* MnCs5S4 (I-4, tetragonal): DFT (PBE) energy of formation -1.0 eV/atom